[PBEsol] Ca2V3O8 (space group C2/m, no. 12), -1.5% (001) biaxial strain: magnetization M = 0.23 μB/atom
[PET-OMAD-S (machine-learned potential)] W4Se3Te5 (space group Cm) (remark: doubtful: it includes the strain energy of another functional's geometry): E_f = -0.23 eV/atom
[PBEsol] Zr4NbN4 (space group I4/m, no. 87): minimum optical phonon frequency ω_min at the Γ point (imaginary modes negative) = 178.7 cm⁻¹
[HLE17] Al2Ga3N3As2 (space group C2, no. 5), +3% (001) biaxial strain: CBM effective mass = 0.12 m_0